## RuPd4AlI2 in I4/mmm, neutral Ru vacancy, 32-atom cell
PBE+D3(BJ) results
average outward displacement of the defect's nearest neighbors: -0.069 Å
largest host-atom relaxation distance: 0.196 Å

## Ag1 Au1 K4 Sb2 in C2/m, neutral Au_{Ag} center, 32-atom cell
DFT (PBE) results
average outward displacement of the defect's nearest neighbors: -0.031 Å
largest host-atom relaxation distance: 0.148 Å

## Ge2 Si4 W3 in Fmm2, neutral V_{Si} center (next to 4 Ge, 1 Si and 5 W), 27-atom cell
DFT (PBEsol) results
average outward displacement of the defect's nearest neighbors: -0.018 Å
largest host-atom relaxation distance: 0.209 Å

## Pd2 Si1 in P31m, neutral V_{Pd} center (4-fold site), 27-atom cell
DFT-LDA results
average outward displacement of the defect's nearest neighbors: -0.072 Å
largest host-atom relaxation distance: 0.234 Å

## Br1 Li1 in I4/mmm, neutral V_{Br} center, under +2% of biaxial strain in the (001) plane, 32-atom cell
DFT (PBE) results
average outward displacement of the defect's nearest neighbors: -0.025 Å
largest host-atom relaxation distance: 0.119 Å

## Ge2 Ir1 Ni1 Pd2 in P-4m2, neutral Ir_{Ni} center, 24-atom cell
DFT (PBE) results
average outward displacement of the defect's nearest neighbors: 0.055 Å
largest host-atom relaxation distance: 0.085 Å

## O3 W1 in Pm-3m, neutral V_{W} center, 32-atom cell
r2SCAN meta-GGA results
average outward displacement of the defect's nearest neighbors: 0.007 Å
largest host-atom relaxation distance: 0.007 Å

## YPbPS in P4/mmm, neutral S-on-P antisite, 32-atom cell
DFT (PBEsol) results
average outward displacement of the defect's nearest neighbors: 0.054 Å
largest host-atom relaxation distance: 0.095 Å

## Ge1 Hf1 O4 in Cmmm, neutral V_{Hf} center, 48-atom cell
DFT (PBE) results
average outward displacement of the defect's nearest neighbors: 0.118 Å
largest host-atom relaxation distance: 0.252 Å

## Al3 Ga4 Sb7 in R3m, neutral V_{Sb} center (site 3 of 7), 42-atom cell
r2SCAN meta-GGA results
average outward displacement of the defect's nearest neighbors: -0.501 Å
largest host-atom relaxation distance: 0.826 Å

## Se2 W1 in P63/mmc, neutral V_{W} center, under -4.5% of biaxial strain in the (0001) plane, 24-atom cell
PBE+D3(BJ) results
average outward displacement of the defect's nearest neighbors: -0.099 Å
largest host-atom relaxation distance: 0.103 Å

## Ru2Al3 in I4/mmm, neutral Al vacancy (next to 9 Al and 5 Ru), 45-atom cell
r2SCAN meta-GGA results
average outward displacement of the defect's nearest neighbors: -0.039 Å
largest host-atom relaxation distance: 0.240 Å

## GaAlS3 in P-1, neutral Al-on-S antisite (next to 1 Al and 3 Ga), 30-atom cell
DFT (PBEsol) results
average outward displacement of the defect's nearest neighbors: 0.137 Å
largest host-atom relaxation distance: 0.628 Å

## ordered Ge1.5Si1.5N4 in R3, neutral V_{Si} center, 28-atom cell
DFT (PBEsol) results
average outward displacement of the defect's nearest neighbors: 0.152 Å
largest host-atom relaxation distance: 0.280 Å

## KLuF4 in R-3m, neutral Lu vacancy, 24-atom cell
DFT (PBEsol) results
average outward displacement of the defect's nearest neighbors: -0.069 Å
largest host-atom relaxation distance: 1.694 Å

## C15 NbCr2 in Fd-3m, neutral Nb vacancy, 24-atom cell
DFT (PBEsol) results
average outward displacement of the defect's nearest neighbors: -0.038 Å
largest host-atom relaxation distance: 0.083 Å